| Formula | Symmetry | Case | Functional | Remark | ω$_{max}$(Γ) [cm-1] |
|---|---|---|---|---|---|
| pyrite-type MgTe$_{2}$ | - | (111) biaxial strain, ε$_{∥}$ = +3%, ε$_{⊥}$ = 0 | PBEsol | without LO-TO splitting | 205 |
| In3Ga2AlAs6 | P3m1 | - | PET-OMat-S+D3(BJ) (machine-learned potential) | without LO-TO splitting | 352 |